DFT results

intermetallic Ta₇Ni in #139 by MACE-MPA-0 (machine-learned potential) -> Hill-averaged shear modulus GH 52.57 GPa, Young's modulus E in the Hill approximation 145.4 GPa, C11 290.8 GPa, C12 156.5 GPa, C13 177.7 GPa, C33 263.5 GPa
Co2NiPd2Al5 in P-1 by MACE-MPA-0 (machine-learned potential) -> Hill-averaged shear modulus GH 61.50 GPa, Young's modulus E in the Hill approximation 164.3 GPa, Poisson's ratio (Hill) 0.336, vL (polycrystal) 6.058 km/s, aggregate shear-wave velocity VS 3.011 km/s, elastic Debye temperature θD 429.6 K
Sn₂GeZnSe₄ in #6 by rVV10 -> Hill-averaged shear modulus GH 12.24 GPa, Young's modulus E in the Hill approximation 31.44 GPa, Poisson's ratio (Hill) 0.284
ZrW₂TaC₄ (zirconium tungsten tantalum carbide) in #12 by MACE-MPA-0 (machine-learned potential) -> Hill-averaged shear modulus GH 156.5 GPa, Young's modulus E in the Hill approximation 396.3 GPa, Poisson's ratio (Hill) 0.267, vL (polycrystal) 6.226 km/s, aggregate shear-wave velocity VS 3.512 km/s, elastic Debye temperature θD 519.0 K
intermetallic RhAl₂ in #225 by PET-MAD-S 1.6 (machine-learned potential) -> Hill-averaged shear modulus GH 30.34 GPa, Young's modulus E in the Hill approximation 83.82 GPa, C11 172.0 GPa, C12 90.43 GPa, C44 24.85 GPa, Poisson's ratio (Hill) 0.381
AgAlSnTe₄ (silver aluminum tin telluride) in #82 by MACE-MPA-0 (machine-learned potential) -> Hill-averaged shear modulus GH 12.70 GPa, Young's modulus E in the Hill approximation 32.58 GPa, C11 33.85 GPa, C12 17.39 GPa, C13 21.39 GPa, C33 37.65 GPa
intermetallic BaSr₃Au₄Pb₄ in #12 by SevenNet-l3i5 (machine-learned potential) -> Hill-averaged shear modulus GH 12.99 GPa, Young's modulus E in the Hill approximation 34.89 GPa, Poisson's ratio (Hill) 0.343, vL (polycrystal) 2.457 km/s, aggregate shear-wave velocity VS 1.200 km/s, elastic Debye temperature θD 127.8 K
intermetallic SrEuGa₈ in #12 by MACE-MPA-0 (machine-learned potential) -> Hill-averaged shear modulus GH 20.37 GPa, Young's modulus E in the Hill approximation 52.78 GPa, Poisson's ratio (Hill) 0.296, vL (polycrystal) 3.363 km/s, aggregate shear-wave velocity VS 1.812 km/s, elastic Debye temperature θD 217.1 K
Ag₂UF₆ (silver uranium fluoride) in #189 by DFT (PBEsol) -> Hill-averaged shear modulus GH 10.26 GPa, Young's modulus E in the Hill approximation 29.43 GPa, max. atomic spin moment ms 1.662 μ_B, Poisson's ratio (Hill) 0.435, vL (polycrystal) 3.400 km/s, aggregate shear-wave velocity VS 1.157 km/s
EuMg₂AgSi (europium magnesium silver silicide) in #107 by SevenNet-0 (machine-learned potential) -> Hill-averaged shear modulus GH 18.13 GPa, Young's modulus E in the Hill approximation 48.13 GPa, C11 64.91 GPa, C12 31.78 GPa, C13 36.91 GPa, C33 82.29 GPa
Ca4Ir2Co2AlGa in C2 by MACE-MPA-0 (machine-learned potential) -> Hill-averaged shear modulus GH 34.34 GPa, Young's modulus E in the Hill approximation 88.81 GPa, Poisson's ratio (Hill) 0.293, vL (polycrystal) 4.330 km/s, aggregate shear-wave velocity VS 2.343 km/s, elastic Debye temperature θD 286.1 K
ZnHg₂Te₃ (zinc mercury telluride) in #36 by PET-MAD-S 1.6+D3(BJ) (machine-learned potential) -> Hill-averaged shear modulus GH 16.07 GPa, Young's modulus E in the Hill approximation 42.99 GPa, Poisson's ratio (Hill) 0.338, vL (polycrystal) 3.005 km/s, aggregate shear-wave velocity VS 1.486 km/s, elastic Debye temperature θD 155.9 K
Sr₂RhZnN (strontium rhodium zinc nitride) in #123 by MACE-MPA-0 (machine-learned potential) -> Hill-averaged shear modulus GH 25.08 GPa, Young's modulus E in the Hill approximation 63.88 GPa, C11 79.05 GPa, C12 7.02 GPa, C13 32.15 GPa, C33 165.9 GPa
KYNiCl6 in P312 by DFT (PBEsol) -> Hill-averaged shear modulus GH 7.86 GPa, Young's modulus E in the Hill approximation 20.68 GPa, C11 39.36 GPa, C12 18.57 GPa, C13 13.13 GPa, C33 17.89 GPa
NaSbSe₂ in #166 by DFT (PBEsol) -> Hill-averaged shear modulus GH 23.07 GPa, Young's modulus E in the Hill approximation 57.92 GPa, C11 81.58 GPa, C12 23.47 GPa, C13 24.40 GPa
intermetallic PtRu₈ in #139 by MACE-MPA-0 (machine-learned potential) -> Hill-averaged shear modulus GH 201.2 GPa, Young's modulus E in the Hill approximation 497.0 GPa, C11 595.0 GPa, C12 124.7 GPa, C13 215.7 GPa, C33 516.1 GPa
La3In3ZrTe8 in R-3m by DFT (PBEsol) -> Hill-averaged shear modulus GH 18.78 GPa, Young's modulus E in the Hill approximation 45.39 GPa, C11 49.53 GPa, C12 10.92 GPa, C13 16.77 GPa, C33 45.89 GPa
TiN (titanium(III) nitride) in #187, on the lattice of MoN by SevenNet-l3i5 (machine-learned potential) -> Hill-averaged shear modulus GH 137.7 GPa, Young's modulus E in the Hill approximation 342.7 GPa, C11 496.1 GPa, C12 175.1 GPa, C13 -14.36 GPa, C33 729.1 GPa; vs lab value: unstrained TiN (Fm-3m): shear modulus 176.2 GPa, Young's modulus 450 GPa (298 K)
intermetallic Pd₃Co₇ in #12 by PET-OMat-S (machine-learned potential) -> Hill-averaged shear modulus GH 80.90 GPa, Young's modulus E in the Hill approximation 209.0 GPa, Poisson's ratio (Hill) 0.292, vL (polycrystal) 5.288 km/s, aggregate shear-wave velocity VS 2.867 km/s, elastic Debye temperature θD 412.1 K
rock-salt caesium chloride by vdW-DF2 -> Hill-averaged shear modulus GH 10.67 GPa, Young's modulus E in the Hill approximation 27.69 GPa, C11 52.94 GPa, C12 7.61 GPa, C44 6.10 GPa; vs lab value: CsCl (Pm-3m): shear modulus 10.1 GPa (298 K, Hill average of single-crystal elastic constants, ultrasonic); CsCl (cubic, Pm-3m): Young's modulus 25 GPa (293 K, polycrystal average from single-crystal data)
BiHg₄Ca₂Ba₂Sb₃ in #8 by PET-MAD-S 1.6 (machine-learned potential) -> Hill-averaged shear modulus GH 11.92 GPa, Young's modulus E in the Hill approximation 31.88 GPa, Poisson's ratio (Hill) 0.338, vL (polycrystal) 2.525 km/s, aggregate shear-wave velocity VS 1.250 km/s, elastic Debye temperature θD 132.4 K
KNp₂Te₆ (potassium neptunium telluride) in #71 by SevenNet-l3i5 (machine-learned potential) -> Hill-averaged shear modulus GH 12.00 GPa, Young's modulus E in the Hill approximation 31.40 GPa, Poisson's ratio (Hill) 0.308, vL (polycrystal) 2.500 km/s, aggregate shear-wave velocity VS 1.317 km/s, elastic Debye temperature θD 135.2 K
intermetallic W₂MoPt in #166 by EAM (force field) -> Hill-averaged shear modulus GH 32.87 GPa, Young's modulus E in the Hill approximation 91.82 GPa, C11 217.3 GPa, C12 116.0 GPa, C13 103.7 GPa, C33 250.1 GPa
intermetallic Sc₆Zn₅In in #65 by PET-MAD-S 1.6 (machine-learned potential) -> Hill-averaged shear modulus GH 41.04 GPa, Young's modulus E in the Hill approximation 103.7 GPa, Poisson's ratio (Hill) 0.263, vL (polycrystal) 4.996 km/s, aggregate shear-wave velocity VS 2.833 km/s, elastic Debye temperature θD 349.9 K